Compound, Space group, Case, Theory, Result
Ga5Al3P3As5, P3m1, "In substituting for Ga (site 1 of 5), 1 in 15", MACE-MPA-0 (machine-learned potential), energy of substitution 0.35 eV
BaFeRhP2, #119, "V_Ba⁰, 25-atom cell, from the pure elements", PET-OMat-S (machine-learned potential), defect formation enthalpy ΔHf 2.31 eV